Computed values

At the DFT code (r2SCAN) level, Ge:Ga ([Ga] = 10^20.2 cm⁻³) grown at 900 °C (remark: in holes, at the solubility limit) shows a log10 of the doping limit in cm⁻³ of 20.94. According to VASP (PBEsol with hybrid band edges), ZnTe doped to 10^18.9 atoms/cm³ with phosphorus and to 10^17.5 atoms/cm³ with sulfur (grown at 900 °C, anion share 0.5) (remark: in holes, at the solubility limit) has a log10 of the doping limit in cm⁻³ of 18.92. According to our DFT code (r2SCAN), GaAs doped to 10^17 cm⁻³ with beryllium and grown at 750 °C with the anion chemical potential a fraction 0.6 of the way from the anion-poor to the anion-rich limit (remark: in holes, at the solubility limit) has a log10 of the doping limit in cm⁻³ of 20.64. According to our DFT code (r2SCAN), WS$_{2}$ grown in a hydrogen ambient (10^−3.5 bar, 900 °C, anion share 0.3) with Ta at a doping level of 10^20.4 cm⁻³ and given a post-growth anneal at 425 °C (remark: hydrogen from H2 or its compound with the anion, whichever gives it the lower chemical potential; in holes, at the solubility limit) has a log10 of the doping limit in cm⁻³ of 20.69. At the VASP (PBEsol with hybrid band edges) level, SnS doped to 10^19 cm⁻³ with sodium and grown at 350 °C with the anion chemical potential a fraction 1 of the way from the anion-poor to the anion-rich limit (remark: in holes, at the solubility limit) shows a log10 of the doping limit in cm⁻³ of 19.86. According to our DFT code (r2SCAN), 4H-SiC:Al ([Al] = 10^18.34 cm⁻³, growth temperature 1500 °C, anion share 1) (remark: in holes, at the solubility limit) has a log10 of the doping limit in cm⁻³ of 19.29. According to VASP (PBEsol with hybrid band edges), GaSe doped to 10^18 cm⁻³ with zinc and grown at 900 °C with the anion chemical potential a fraction 0.8 of the way from the anion-poor to the anion-rich limit (remark: in holes, at the solubility limit) has a log10 of the doping limit in cm⁻³ of 15.47. At the DFT code (r2SCAN) level, Si:Ga ([Ga] = 10^20.62 cm⁻³) grown at 900 °C (remark: in holes, at the solubility limit) shows a log10 of the doping limit in cm⁻³ of 20.09. At the DFT code (r2SCAN) level, 1000 °C-grown WS$_{2}$ + 20% MoS$_{2}$ alloy (anion share 0.8, Nb dopant at 10^20.6 atoms/cm³) (remark: in holes, at the solubility limit) shows a log10 of the doping limit in cm⁻³ of 20.81. According to VASP (PBEsol with hybrid band edges), (Be, N)-codoped BP (10^19 and 10^15.37 cm⁻³, respectively) grown at 1100 °C with anion share 0.5 under a hydrogen partial pressure of 10^−1 bar and post-annealed at 600 °C (remark: in holes, at the solubility limit) has a log10 of the doping limit in cm⁻³ of 17.28. According to VASP (PBEsol with hybrid band edges), GaSb doped to 10^18.82 cm⁻³ with zinc and grown at 400 °C with the anion chemical potential a fraction 1 of the way from the anion-poor to the anion-rich limit (remark: in holes, at the solubility limit) has a log10 of the doping limit in cm⁻³ of 20.21. According to our DFT code (r2SCAN), GaAs doped to 10^17.65 cm⁻³ with zinc and grown at 500 °C with the anion chemical potential a fraction 1 of the way from the anion-poor to the anion-rich limit (remark: in holes, at the solubility limit) has a log10 of the doping limit in cm⁻³ of 19.65. At the DFT code (r2SCAN) level, BAs doped to 10^19 cm⁻³ with beryllium and grown at 900 °C with the anion chemical potential a fraction 0 of the way from the anion-poor to the anion-rich limit (remark: in holes, at the solubility limit) shows a log10 of the doping limit in cm⁻³ of 19.52. According to our DFT code (r2SCAN), GaSb doped to 10^20.38 cm⁻³ with silicon and grown at 520 °C with the anion chemical potential a fraction 0.5 of the way from the anion-poor to the anion-rich limit (remark: in holes, at the solubility limit) has a log10 of the doping limit in cm⁻³ of 19.87. At the VASP (PBEsol with hybrid band edges) level, SnSe doped to 10^16.3 cm⁻³ with gallium and grown at 400 °C with the anion chemical potential a fraction 1 of the way from the anion-poor to the anion-rich limit (remark: in holes, at the solubility limit) shows a log10 of the doping limit in cm⁻³ of 18.57. According to VASP (PBEsol), magnesium-doped CuAlO$_{2}$ with a dopant concentration of 10^20.7 cm⁻³, annealed at 550 °C after growth at 1100 °C, an anion share of 0.6, a copper share of 1 and a hydrogen partial pressure of 10^−0.5 bar (remark: hydrogen from H2 or its compound with the anion, whichever gives it the lower chemical potential; in holes, at the solubility limit) has a log10 of the doping limit in cm⁻³ of 20.71. At the VASP (PBEsol) level, diamond (C) synthesized at 1700 °C with boron doping at a level of 10^19.3 cm⁻³ (remark: in holes, at the solubility limit) shows a log10 of the doping limit in cm⁻³ of 20.32. At the VASP (PBEsol with hybrid band edges) level, SnO, doped with 10^15.4 cm⁻³ Na, grown at 450 °C with anion share 0.2 (remark: in holes, at the solubility limit) shows a log10 of the doping limit in cm⁻³ of 18.39. According to HSE (25% exact exchange in Si, 33% in Ge) defect energies in mass action, Ge, doped with 10^20.45 cm⁻³ Ga and 10^20.7 cm⁻³ Sn, grown at 900 °C (remark: in holes, at the solubility limit) has a log10 of the doping limit in cm⁻³ of 20.72.